Simulation summary

amorphous In-Zn oxide (In:Zn = 1:3), O atom (bonded to 2 In and 2 Zn; 3.92 Å from the defect) at an O vacancy holding one H (charge -1; as H on metal; the missing O was bonded to 3 In and 1 Zn; nearest metals In at 1.6 Å, In at 2.0 Å, Zn at 2.3 Å, In at 2.7 Å and In at 3.6 Å)
functional: r²SCAN
remark: not checked against measurements; a learned potential made the glass; it may ionize in a larger cell; metals trap two of the electrons, and in HSE06 such forms are almost never as stable as charge +1; without the cell's charged background, about 0.2 eV higher per unit of positive charge; with the core hole its sign may differ
initial-state O 1s core-level shift (CLS) from the mean O binding energy in the defect-free film: -0.11 eV
O 1s binding energy shift in the initial-state approximation, relative to the same atom without the defect: -0.27 eV

initially unpassivated rhodium (100) surface with iodine adsorbed to an areal density of 13.9 atoms/nm², reaction I(g) → I(surface), surface unit cell of 1.15 nm²
functional: r2SCAN+rVV10
remark: this method missed its lab check; a rebuilt layer, which a real surface needn't reach; its electronic state is in doubt; r2SCAN+rVV10's magnetism here may be an artefact
mean ΔE_rxn from zero up to this coverage: -2.49 eV

α-quartz SiO2(0001) (bare, siloxane-bridged surface, no silanols), etch step (*O)3SiF + HF(g) + NH3(g) → (*O)2SiF2 + *OH + NH3(g) (HF breaking the Si-O back bond, with NH3 as the proton's relay; once the site has reacted with 1 HF), 1.44 nm² supercell
functional: transition-state theory on r2SCAN+rVV10
remark: this method missed its lab check on barriers; the products lie above the transition state
decadic logarithm of the barrier-crossing rate constant in s⁻¹ from the adsorbed state at 25 °C: 8.3
decadic logarithm of the barrier-crossing rate constant in s⁻¹ from the adsorbed state at 250 °C: 9.5
decadic logarithm of the barrier-crossing rate constant in s⁻¹ from the adsorbed state at 600 °C: 10.1

AlClI surface species on a Ni2Al3(10-11) slab with aluminum termination
functional: rev-vdW-DF2
remark: this method missed its lab check
formation energy referenced to solid Al and gas-phase HCl, HI and H2: -3.50 eV

clean InN(000-1)-2×2 with In adatoms, reaction GaCH3(g) → GaCH3* (adsorption of a growth species), 1.30 nm² cell
functional: HSE06-D3(BJ)//r2SCAN+rVV10
remark: not checked against measurements; a bond of the slab itself opens
energy of the adsorbed system relative to the separated surface and adsorbate: -4.33 eV

In2O3(111) (bixbyite, clean surface), surface O atom (bonded to In, and to Cl of the adsorbate; 0.8 Å above the adsorbate-free surface's top heavy atom) beside reacted ClF3 (split into ClF2 (on In and O) and F (on In)), coverage = 0.56/nm2
functional: PBEsol ΔSCF on r2SCAN+rVV10 geometries
remark: its lab check passed, but had no case like this; other products may be lower; less sure, as electrons probably drifted into a level that the hole pulls down
O 1s core-level binding energy (CLBE, from the surface's pre-adsorption vacuum level, aligned to one measured peak): 538.10 eV
O 1s relative binding energy (substrate line set to zero): 2.99 eV

a free-standing (111) film of 3 cation layers cut from polar orthorhombic (Pca21) Hf0.5Zr0.5O2, polar axis c, Hf and Zr in alternate planes, with 4 × (O replaced by 2 F) on each face per 45 Å² cell
functional: r2SCAN+rVV10
remark: not checked against measurements; it may have no barrier to the lower form; only metastable; the k-mesh can miss a band edge
bulk-referenced electron affinity (negative polarization face): 5.40 eV

Al(N(CH3)2)3 adsorbed on Al-terminated RuAl(100) precovered with 1.9 dmbd per nm², 1.61 nm² cell, dmbd: 2,3-dimethylbutadiene
functional: optB88-vdW//rev-vdW-DF2
remark: the same calculation in rev-vdW-DF2 missed its lab check on clean surfaces; it binds differently on the clean surface
shift in adsorption energy vs. the clean surface (positive if weaker): 2.10 eV

In3AlAs4 (P-43m, No. 215), Re on the Al site (Re_{Al}), chemically ordered alloy
functional: r2SCAN+rVV10 with HSE06 band edges
lower end of the stable charge-state range: 0.00 e

monoclinic Ga2O3, Ca-vacancy pair (Ca_{Ga}–V_{O}), Ga site: 6-fold O coordination, mean distance 2.00 Å, O site: 3-fold Ga coordination, mean distance 1.87 Å, net moment 1 μB (q = 0) and 0 μB (q = -1), metastable geometry for q = 0
functional: HSE06
remark: one charge is never the lowest (negative U); the host also self-traps holes; such barriers missed their lab check, and real ones can be far lower
classical hole-capture energy barrier from the crossing of the configuration-coordinate curves, initial charge -1: 0.24 eV
activation barrier for capture of a hole at charge -1, Marcus model: 0.12 eV

Ge dangling bond (backed by three O) with added O near the interface of GeO2 on Ge(001), depth in a-GeO2 = 3.6 Å, relative to interface 2
functional: r²SCAN
remark: one site in one model; shallow levels aren't counted; a lower structure may be missing; the passivant also bonds to other atoms; its rebonding leaves an atom further out short of a bond
charge state of lowest formation energy with EF at the germanium valence band edge: 1 e
charge state of lowest formation energy at the Ge conduction band minimum: -1 e

amorphous Ga-Zn oxide (Ga:Zn = 2:1), O atom (bonded to 2 Ga and 1 Zn; 3.64 Å from the defect) (the higher in coupling of 2 such) at interstitial H (charge -1; as H on metal; nearest metals Zn at 1.6 Å, Ga at 1.9 Å, Ga at 2.9 Å, Ga at 2.9 Å and Ga at 3.0 Å)
functional: HSE06 on r2SCAN geometries
remark: such values missed their lab check; a learned potential made the glass; usually not the lowest form at this charge
C_Q(¹⁷O): 4.96 MHz

Cu(CH3CH(CH2)CH3) adsorbed on Al/Cu-terminated η2-CuAl(001) (axes b < c < a)
functional: r2SCAN+rVV10//rev-vdW-DF2
remark: the same calculation in rev-vdW-DF2 missed its lab check
energy of formation from Cu(s), CH4(g) and H2(g): 2.56 eV

InAl3P4 (P-43m), Rh on Al's site, an ordered alloy
functional: HSE06
lower end of the stable charge-state range: -2 e

amorphous indium gallium oxide with an atomic In:Ga ratio of 3:1, O atom (bonded to 3 In; 3.60 Å from the defect) at interstitial H (charge +1; as a hydroxyl; nearest metals Ga at 2.4 Å, In at 2.6 Å, In at 2.7 Å, In at 2.8 Å and In at 3.1 Å)
functional: LAK on r2SCAN geometries
remark: such values missed their lab check; a learned potential made the glass; the sign means little, as η is near 1
C_Q(¹⁷O): -4.39 MHz

otherwise clean Si0.75Ge0.25(001)-2×1, loss peak (mostly the Si-H stretch of SiH bonded to three Si) in the infrared difference spectrum (after less before, reacting groups only, field normal to the surface, 20 cm-1 line width) of the step H* + H* → H2(g) (at the two atoms of one dimer (Si-H and Si-H)), 2.4 nm² supercell
functional: r2SCAN+rVV10
remark: not checked against measurements; the product may have lower forms
equivalent single-line IR intensity of the bleach (peak-height basis, per cell): 25 km/mol

bare Ge(100), with buckled dimers (p(2×2)), reaction SiH2Cl2 → SiH2Cl* + Cl* (dissociative adsorption), 1.28 nm² cell
functional: transition-state theory on RPBE//r2SCAN+rVV10
remark: r2SCAN+rVV10 missed its lab check on barriers; a barrierless path may exist
base-10 logarithm of the per-site rate (s⁻¹, per free site) of barrier crossing from the gas at 1 Torr and 100 °C: -7.8
base-10 logarithm of the per-site rate (s⁻¹, per free site) of barrier crossing from the gas at 1 Torr and 200 °C: -6.0
base-10 logarithm of the per-site rate (s⁻¹, per free site) of barrier crossing from the gas at 1 Torr and 300 °C: -4.8
base-10 logarithm of the per-site rate (s⁻¹, per free site) of barrier crossing from the gas at 1 Torr and 400 °C: -3.9

GaAs (F-43m) with B on 1.56% of the Ga sites (3.4×10²⁰ cm⁻³), periodic array of neutral dopants, at the undoped r2SCAN lattice, no spin-orbit coupling
functional: TASK on r2SCAN geometries
remark: not checked against measurements
height of the L valley above the bottom of the conduction band in the pure host: 0.338 eV
change with doping in the height of the L valley above the conduction band edge: 0.033 eV

amorphous indium gallium oxide with an atomic In:Ga ratio of 2:1, O atom (neighbours Ga at 1.97 Å (which has 5 O), Ga at 1.99 Å (4 O), In at 2.20 Å (5 O), In at 2.48 Å (5 O), In at 2.55 Å (6 O); 2.31 Å from the defect) at an O vacancy with one H 2.7 Å away (charge 0; as H on metal; the missing O was bonded to 2 In and 2 Ga; the metals nearest to the vacant site are In at 1.9 Å, Ga at 2.1 Å, In at 2.2 Å, Ga at 2.5 Å and Ga at 3.6 Å)
functional: HSE06 on r2SCAN geometries
remark: a learned potential made the glass; this form is never the stable one in HSE06
l = 0 component of the spin population in the atom's PAW augmentation sphere: 0.006 electrons
p-orbital spin population in the atom's PAW sphere: 0.083 electrons

Ge–O bond cleavage in Ge(SiH3)3-OH (a cluster model of SiGe) by HCl in aqueous solution, 3 additional explicit water molecules, 1 M preassociated etchant, direct pathway without an adduct, not the lowest pathway found
functional: PBE0-D3(BJ)/SMD//B3LYP-D4
remark: this method missed its lab check
activation free energy at 25 °C (largest rise from the reactants or any earlier minimum): 23.8 kJ/mol

SiC (P63mc, No. 186), substitutional Cl on the C site at the Si core of the basal 30° Shockley partial dislocation, 4H polytype, Burgers vector 1/3⟨1-100⟩, line along ⟨11-20⟩, glide plane (0001), core structure: glide set, with its core atoms paired along the line, one defect per 12.3 Å of line
functional: r²SCAN
remark: this method missed its lab check in Si
segregation energy to the dislocation with EF at VBM + 0.44 eV, sign chosen so that positive means attraction: 1.01 eV
segregation energy to the dislocation with EF at VBM + 2.44 eV, sign chosen so that positive means attraction: 1.42 eV

monoclinic-phase HfO2(001) capacitor with TaN(001) electrodes, N atom (bonded to 1 Hf at 2.15 Å and 4 Ta at 2.26 to 2.32 Å; 2.7 Å from the defect's centre; 1.0 Å outside the electrode's outer plane) at interstitial H (1.8 Å into the monoclinic HfO2(001) from the electrode's outer plane) in a stack
functional: r²SCAN
remark: one small model of the interface; the stack has a lower, rebuilt form
ground-state Bader charge of N: -1.65 e

the reaction C2H5* → C2H4* + H* on Al-terminated Al3Ta(110) precovered with 4.3 C2H5 per nm², 1.4 nm² cell
functional: RPBE//rev-vdW-DF2
remark: it binds differently on the clean surface
change in apparent activation energy relative to the clean surface, both measured from the gas phase: 0.96 eV

interstitial Si near the interface of HfO2/SiO2 on Si(001), 2.6 Å into the amorphous SiO2 from interface 1, the upper (001) face of Si against SiO2, bonded to 2 O at charge +2, bonded to 1 O + 2 Si at charge -2
functional: HSE06
remark: one site in one model; one charge is only metastable; includes a wider rearrangement of the stack; the defect moves or rebonds away from this site; not converged with the cell's size; this method missed its lab check; includes rebonding
ε_vert(-2→-1) − EV(Si): 0.17 eV
E_rel (q: -2 → -1, after the vertical transition): 1.12 eV
configuration coordinate displacement ΔQ for the -1/-2 transition: 19.2 amu^½ Å

hydroxylated rutile SnO2 (110) surface with terminal and bridging OH densities of 4.7 and 4.7 nm⁻² respectively, reaction O-H* + SnCl2 → O-SnCl* + HCl (first ligand exchange), surface cell area 1.29 nm²
functional: HSE06-D3(BJ)//r2SCAN+rVV10
remark: not checked against measurements; sensitive to the slab's thickness
ΔE_rxn from the separated reactants to the separated products: -0.16 eV
best-site reaction energy including product desorption, from separated reactants to separated products (best of the sites found): -0.57 eV
reaction energy from separated reactants to adsorbed products, before desorption: -0.70 eV
energy required to desorb the gaseous product: 0.54 eV

the reaction CH3CH2CH* → CH3CH2C* + H* on Si-terminated HfSi(210) (axes b < c < a)
functional: harmonic transition-state theory on optB88-vdW//rev-vdW-DF2
remark: the same calculation in rev-vdW-DF2 missed its lab check on barriers
log10 of the forward rate constant in s⁻¹ at 200 °C: 2.8
log10 of the forward rate constant in s⁻¹ at 300 °C: 4.7
log10 of the forward rate constant in s⁻¹ at 400 °C: 6.0
log10 of the reverse rate coefficient in s⁻¹ per surface site at 300 °C, for unit coverages of the reacting species: 6.9

(Nd, Ta) co-doped TiO2 in the α-PbO2 structure (1 Nd and 1 Ta on Ti sites per 16 f.u.), minimum-energy configuration among those examined, symmetry P1, at zero applied stress
functional: r2SCAN+rVV10
remark: not checked against measurements; the α-PbO2-type cell is partly reconstructed; the α-PbO2-type cell's phonons weren't tested
smallest of the lattice parameters a, b and c: 4.613 Å
length of the second-longest cell vector: 4.949 Å
length of the longest cell axis: 5.508 Å
cell volume divided by the number of formula units: 31.42 Å³
Δr_max from ideal atomic positions: 0.73 Å

monoclinic ZrO2 (P21/c), Ga on Zr's site next to Si on Zr's site, charge 0, spin 1/2, about C1 symmetry, nucleus: Zr with 7 O at 2.06 to 2.22 Å, 2.22 Å from the atom with the most spin
functional: HSE06
remark: a lower, rearranged state exists; the isotropic part is numerically unsure by about 3 MHz; the isotropic part lacks core polarization
isotropic component of the ⁹¹Zr hyperfine tensor: 11.3 MHz

TiN (Fm-3m), Os on N's site
functional: PBEsol on r2SCAN geometries
remark: not checked against measurements
solution energy of Os relative to bulk Os and N2: 9.74 eV

the transition state of the gas-phase protolysis W(CH3)6 + N2H4 → W(NH2NH)(CH3)5 + CH4, singlet path
functional: ωB97X-D3(BJ)
imaginary-mode wavenumber (magnitude): 1216 cm⁻¹
internuclear distance R(W–H) of the additional bond between the two reactant fragments: 2.00 Å
bond order (Mayer) of the additional W···H bonding interaction between the reactants: 0.18
net charge of the first reactant fragment from Hirshfeld population analysis: -0.28 e

amorphous indium gallium oxide with an atomic In:Ga ratio of 1:2, Ga atom (bonded to 4 O; 3.63 Å from the defect) at an O vacancy (charge 0; the missing O was bonded to 2 Ga; nearest metals Ga at 1.6 Å, Ga at 1.7 Å, Ga at 2.6 Å, In at 3.3 Å and In at 3.5 Å)
functional: LAK on r2SCAN geometries
remark: such values missed their lab check; a learned potential made the glass
⁷¹Ga NMR quadrupolar coupling parameter C_Q: 20.6 MHz

transfer of one hydrogen atom from HCOOH* to the surface, leaving HCOO*, on Ir(111) initially covered with 1.9 Cp rings/nm², 1.61 nm² surface supercell
functional: harmonic transition-state theory on rev-vdW-DF2
remark: this method missed its lab check on clean surfaces' barriers; the layer has a lower arrangement that the search missed
log10 of the forward rate constant in s⁻¹ at 200 °C: 12.3
log10 of the forward rate constant in s⁻¹ at 300 °C: 12.4
log10 of the forward rate constant in s⁻¹ at 400 °C: 12.4
log10 of the reverse rate coefficient in s⁻¹ per surface site at 300 °C, for unit coverages of the reacting species: 6.2